Computed values

At the r2SCAN+rVV10 level, monoclinic C2H6Hg (P21/c, no. 14) shows a volume of 10.4 Å³ per atom.